First-principles data

Task: estimate the rSCAN result for zinc blende cobalt mononitride (biaxially strained by +2% in the (110) plane).
Answer: density of states within about 0.2 eV of the Fermi level 0.724 states/eV per atom and mean Fermi velocity 4.867 10⁵ m/s

Q: What does DFT (PBEsol) give for Mg4ZnCdS6 (space group C2)?
A: The onset of strong absorption (10 per μm) is 3.435 eV, the reflectance at 589 nm is 23.96 %, the refractive index at 589 nm is 2.918, the extinction coefficient at 589 nm is 0.023, the refractive index at 193 nm is 2.168 and the extinction coefficient at 193 nm is 1.959.